{"formula": "NbW7", "sg": "P4/mmm", "case": "(100) facet", "xc": "r²SCAN", "r2SCAN E_ads(H2O, molecular) [eV]": -0.85}
{"formula": "Ti3GeC2", "sg": "P63/mmc", "case": "(10-10) facet", "xc": "r²SCAN", "r2SCAN E_ads(H2O, molecular) [eV]": -0.80}
{"formula": "Co6Ge2B", "sg": "Amm2", "case": "(102) surface", "xc": "r²SCAN", "r2SCAN E_ads(H2O, molecular) [eV]": -0.47}
{"formula": "MnGa2", "sg": "P4/mmm", "case": "(100) surface", "xc": "r²SCAN", "r2SCAN E_ads(H2O, molecular) [eV]": -0.29}
{"formula": "HfNbNi6", "sg": "Pmm2", "case": "(001) facet", "xc": "r²SCAN", "r2SCAN E_ads(H2O, molecular) [eV]": -0.52}
{"formula": "Bi4InSe7", "sg": "C2/m", "case": "(001) facet", "xc": "r²SCAN", "r2SCAN E_ads(H2O, molecular) [eV]": -0.44}
{"formula": "Ta8Sn", "sg": "R-3", "case": "(10-11) facet", "xc": "r²SCAN", "r2SCAN E_ads(H2O, molecular) [eV]": -1.08}
{"formula": "Hf8C4N3", "sg": "C2/m", "case": "(010) surface", "xc": "r²SCAN", "r2SCAN E_ads(H2O, molecular) [eV]": -0.73}